HgC4N2H4Br2 [C2/m], neutral N vacancy, 26-atom cell, from the pure elements
functional: DFT (LDA)
remark: doubtful: it includes the strain energy of another functional's geometry
defect formation energy: 2.01 eV

Ta3S2 [I4/mmm, no. 139], neutral carbon interstitial (C_i), relative to the pure elements, supercell of 25 atoms
functional: rVV10
defect formation energy: 1.54 eV